WC predicts that CoNi3Si4 (R3) has a density of states within about 0.2 eV of the Fermi level of 0.275 states/eV per atom. DFT (PBEsol) gives PtCuAl4 (P4/mmm) a density of states within about 0.2 eV of the Fermi level of 0.365 states/eV per atom. DFT-LDA gives B2 RhAl (Pm-3m) a density of states within about 0.2 eV of the Fermi level of 0.273 states/eV per atom and a mean Fermi velocity of 5.625 10⁵ m/s. DFT-LDA predicts that Ti2PtNiSi4 (Pm) ((001) in-plane biaxial strain of +1%) has a density of states within about 0.2 eV of the Fermi level of 0.315 states/eV per atom, an energy relative to the unstrained cell of 1.855 meV/atom and a mean in-plane stress, positive in tension of 2.196 GPa. DFT (PBE) gives tin carbide (Cm) (remark: doubtful) a density of states within about 0.2 eV of the Fermi level of 0.337 states/eV per atom. DFT (PBE) gives ordered W0.5Mo0.5Co3 (P-6m2) (+2% axial strain in the [11-20] direction) a density of states within about 0.2 eV of the Fermi level of 0.709 states/eV per atom, a spin polarisation near the Fermi level of -19.05 %, a largest spin moment on one atom of 0.395 μB, an energy relative to the unstrained cell of 4.953 meV/atom and a uniaxial stress, positive in tension of 6.891 GPa. DFT-LDA predicts that TiBi2AlO6 (R-3) has a density of states within about 0.2 eV of the Fermi level of 0.332 states/eV per atom. r²SCAN+D3(BJ) gives HfPtTe4 (P2/m) a density of states within about 0.2 eV of the Fermi level of 0.253 states/eV per atom.